r2SCAN+rVV10 run on TiN(111) with NH adsorbed at 100% of the lattice positions that the next N atoms would occupy, O atom (in HO2; bonded to H and O, and to Ti of the surface; donating an H bond to N) of reacted O3 (split into HO2 (with H from the slab, on Ti) and O (on Ti)), surface coverage 1.08 nm⁻² (remark: an idealized termination; other products may be lower) finished: internuclear distance of the oxygen-hydrogen bond = 1.01 angstrom, O–O bond length = 1.46 angstrom, O–Ti(surf) bond length = 2.10 angstrom, H···N distance as donor D in D–H···N = 1.67 angstrom, Δz above the uppermost heavy atom of the adsorbate-free surface = 2.4 angstrom
r2SCAN+rVV10 run on OH/H-terminated Si(100)-(2×1) (one of each per dimer, all OH on the same side of the dimer row), surface O atom (bonded to H and Si, and to Al of the adsorbate; donating an H bond to O; level with the adsorbate-free surface's top heavy atom) beside intact adsorbed Al(NMe2)3, surface coverage 0.85 nm⁻² (remark: the surface is metastable, as it has a lower form; at best metastable, as a reacted form is lower) finished: internuclear distance of the oxygen-hydrogen bond = 0.98 angstrom, internuclear distance of the oxygen-silicon bond = 1.73 angstrom, O–Al bond length to the adsorbate = 1.93 angstrom, H···O distance as donor D in D–H···O = 2.16 angstrom
r2SCAN+rVV10 run on clean m-ZrO2(-111), O atom (bonded to H and O; donating an H bond to O) of intact adsorbed H2O2, surface coverage 0.75 nm⁻² (remark: at best metastable, as a reacted form is lower) finished: internuclear distance of the oxygen-hydrogen bond = 0.99 angstrom, O–O bond length = 1.45 angstrom, H···O distance as donor D in D–H···O = 1.73 angstrom, Δz above the uppermost heavy atom of the adsorbate-free surface = 1.6 angstrom
r2SCAN+rVV10 run on hydroxylated α-Al2O3(0001) slab carrying 15.3 bridging OH groups per square nanometer of surface, O atom (in a molecule with no bond to the surface; bonded to H and C; donating an H bond to O) of intact adsorbed tBuCOOH, surface coverage 0.73 nm⁻² finished: internuclear distance of the oxygen-hydrogen bond = 1.04 angstrom, internuclear distance of the oxygen-carbon bond = 1.32 angstrom, H···O distance as donor D in D–H···O = 1.48 angstrom, Δz above the uppermost heavy atom of the adsorbate-free surface = 2.3 angstrom
r2SCAN+rVV10 run on β-Ga2O3 (010) surface without adsorbates, surface O atom (bonded to H and 2 Ga; level with the adsorbate-free surface's top heavy atom) beside reacted H2 (split into H (on Ga) and H (on O)), surface coverage 0.73 nm⁻² (remark: the surface is metastable, as it has a lower form; other products may be lower) finished: internuclear distance of the oxygen-hydrogen bond = 0.97 angstrom, shortest O–Ga bond length = 1.82 angstrom, maximum bond distance r_max(O–Ga) = 2.03 angstrom
r2SCAN+rVV10 run on α-cristobalite SiO2(101) with 4.9 Q³ silanols/nm², surface O atom (bonded to H and Si, and to W of the adsorbate; donating an H bond to O; 0.1 Å below the adsorbate-free surface's top heavy atom) beside the adsorbed product of the step O-WCl4* + AlHMe2 → O-WHCl3* + AlMe2Cl (earlier: WCl5 binds at O-H and loses Cl as HCl), surface coverage 0.61 nm⁻² (remark: the product may have lower forms) finished: internuclear distance of the oxygen-hydrogen bond = 0.97 angstrom, internuclear distance of the oxygen-silicon bond = 1.66 angstrom, O–W bond length to the adsorbate = 2.52 angstrom, H···O distance as donor D in D–H···O = 2.17 angstrom
r2SCAN+rVV10 run on fluorinated m-HfO2(-111) slab with 18.3 F atoms per nm² of surface, O atom (bonded to H and C; donating an H bond to F) of intact adsorbed EtCOOH, surface coverage 0.76 nm⁻² (remark: the surface is metastable, as it has a lower form; a bond of the surface opens) finished: internuclear distance of the oxygen-hydrogen bond = 0.99 angstrom, internuclear distance of the oxygen-carbon bond = 1.30 angstrom, H···F distance as donor D in D–H···F = 1.57 angstrom, Δz above the uppermost heavy atom of the adsorbate-free surface = 1.5 angstrom
r2SCAN+rVV10 run on bare (111) slab of bixbyite-phase In2O3, surface O atom (bonded to H and 3 In; 0.1 Å above the adsorbate-free surface's top heavy atom) beside reacted HBr (split into Br (on In) and H (on O)), surface coverage 0.56 nm⁻² (remark: other products may be lower) finished: internuclear distance of the oxygen-hydrogen bond = 0.96 angstrom, shortest O–In bond length = 2.28 angstrom, maximum bond distance r_max(O–In) = 2.33 angstrom
r2SCAN+rVV10 run on bare, unpassivated (110) InP, O atom (bonded to H and O, and to In of the surface) of intact adsorbed H2O2, surface coverage 0.68 nm⁻² (remark: at best metastable, as a reacted form is lower) finished: internuclear distance of the oxygen-hydrogen bond = 0.99 angstrom, O–O bond length = 1.44 angstrom, O–In(surf) bond length = 2.36 angstrom, Δz above the uppermost heavy atom of the adsorbate-free surface = 1.1 angstrom
r2SCAN+rVV10 run on pristine cobalt (0001) substrate, O atom (bonded to H and O) of intact adsorbed H2O2, surface coverage 1.19 nm⁻² (remark: at best metastable, as a reacted form is lower) finished: internuclear distance of the oxygen-hydrogen bond = 0.98 angstrom, O–O bond length = 1.47 angstrom, Δz above the uppermost heavy atom of the adsorbate-free surface = 3.0 angstrom
r2SCAN+rVV10 run on OH-terminated amorphous Ta2O5 (4.7 OH nm⁻²), surface O atom (bonded to H and Ta, and to Ti of the adsorbate; donating an H bond to O; 1.2 Å below the adsorbate-free surface's top heavy atom) beside the adsorbed product of the step O-H* + TiCl4 → O-TiCl3* + HCl, surface coverage 0.79 nm⁻² (remark: one small patch, and a learned potential made the glass; the surface is metastable, as it has a lower form; the product may have lower forms) finished: internuclear distance of the oxygen-hydrogen bond = 0.98 angstrom, internuclear distance of the oxygen-tantalum bond = 2.07 angstrom, O–Ti bond length to the adsorbate = 2.01 angstrom, H···O distance as donor D in D–H···O = 1.96 angstrom
r2SCAN+rVV10 run on amorphous InGaZnO4 with 6.9 OH per nm², O atom (in C4H13N2OZr; bonded to H and Zr; accepting an H bond from O) of the adsorbed product of the step O-Zr(NMe2)3* + H2O → O-Zr(NMe2)2(OH)* + HNMe2 (earlier: Zr(NMe2)4 binds at O-H and loses NMe2 as HNMe2), coverage 0.86 per nm² (remark: one small patch, and a learned potential made the glass; the surface is metastable, as it has a lower form; the product may have lower forms) finished: internuclear distance of the oxygen-hydrogen bond = 0.96 angstrom, internuclear distance of the oxygen-zirconium bond = 2.06 angstrom, H···acceptor distance of the hydrogen bond accepted from O = 1.62 angstrom, Δz above the uppermost heavy atom of the adsorbate-free surface = -0.5 angstrom
r2SCAN+rVV10 run on hydroxylated wurtzite ZnO(0001), with 5.6 bridging OH per nm², surface O atom (bonded to H and 2 Zn; accepting an H bond from O; 0.2 Å above the adsorbate-free surface's top heavy atom) beside reacted ZnEt2 (split into C2H5Zn (on O) and C2H5 (on Zn)), coverage 0.92 per nm² (remark: the slab has an unscreened polarization field; other products may be lower) finished: internuclear distance of the oxygen-hydrogen bond = 0.96 angstrom, internuclear distance of the oxygen-zinc bond = 2.06 angstrom, H···acceptor distance of the hydrogen bond accepted from O = 1.97 angstrom
r2SCAN+rVV10 run on TaN(100) (cubic, clean, distorted), O atom (bonded to H and C, and to Ta of the surface) of intact adsorbed EtCOOH, surface coverage 0.65 nm⁻² (remark: the thin slab distorts; the surface is metastable, as it has a lower form; at best metastable, as a reacted form is lower) finished: internuclear distance of the oxygen-hydrogen bond = 0.97 angstrom, internuclear distance of the oxygen-carbon bond = 1.54 angstrom, O–Ta(surf) bond length = 2.25 angstrom, Δz above the uppermost heavy atom of the adsorbate-free surface = 1.6 angstrom
r2SCAN+rVV10 run on pristine p(2×2)-reconstructed Ge(100) with buckled dimers, O atom (bonded to H and C) of intact adsorbed EtCOOH, surface coverage 0.78 nm⁻² finished: internuclear distance of the oxygen-hydrogen bond = 1.01 angstrom, internuclear distance of the oxygen-carbon bond = 1.30 angstrom, Δz above the uppermost heavy atom of the adsorbate-free surface = 2.5 angstrom
r2SCAN+rVV10 run on hydroxylated anatase TiO2(001) surface (4.7 terminal OH/nm²), O atom (in F2HOTi; bonded to H and Ti, and to Ti of the surface; donating an H bond to O) of the adsorbed product of the step O-TiF3* + H2O → O-TiF2(OH)* + HF (earlier: TiF4 binds at O-H and loses F as HF), surface coverage 0.78 nm⁻² (remark: the real surface's full reconstruction is left out; the product may have lower forms) finished: internuclear distance of the oxygen-hydrogen bond = 0.99 angstrom, internuclear distance of the oxygen-titanium bond = 1.93 angstrom, O–Ti(surf) bond length = 2.07 angstrom, H···O distance as donor D in D–H···O = 1.72 angstrom, Δz above the uppermost heavy atom of the adsorbate-free surface = 0.2 angstrom